Calculated properties

DFT-r2SCAN predicts that a neutral Va_C center (next to 3 Ta and 3 W) in Ta5W2VC8 (Cm) (48 atoms per supercell, pure elements as reference) has an E_f of -0.04 eV. DFT-HSE06 gives YSc2InN4 (P2/m) a mean bond length at the Sc site for 6-fold coordination of 2.272 Å. PET-OMat-S (machine-learned potential) predicts that the Pd6Ag2B (111) surface (Fm-3m) (18.5 Å slab) has a surface energy per unit area of 1.10 J/m². r²SCAN+D3(BJ)+SOC predicts that the AgAl (100) surface (C2/m) (4.1 Å slab) (remark: doubtful: it includes the strain energy of another functional's geometry) has a surface energy per unit area of 1.38 J/m².